Calculated properties

* Cs2SnO3 (cesium tin oxide) (Cmcm, orthorhombic), (110) slab: r2SCAN surface energy 0.33 J/m2
* BaNiSn3 intermetallic (I4mm, tetragonal), (100) slab, ISPIN = 1: r2SCAN+rVV10 surface energy 0.79 J/m2
* antiperovskite Y3SnC (310) surface: r2SCAN+rVV10 surface energy 1.48 J/m2
* LaNiH4 (Cmcm), (110) surface, no spin: r2SCAN surface energy 0.89 J/m2
* Hf4NS (10-11) surface (P6_3/mmc, hexagonal): r2SCAN surface energy 2.01 J/m2
* Sr2ZrO4 (strontium zirconium oxide) (Cmce, orthorhombic), (111) slab: r2SCAN+rVV10 surface energy 1.24 J/m2
* LaIr2Sn2 (P4/nmm), (100) surface: PBE surface energy 0.92 J/m2
* Pt2CuAl intermetallic (Fm-3m, cubic), (331) slab: r2SCAN surface energy 1.68 J/m2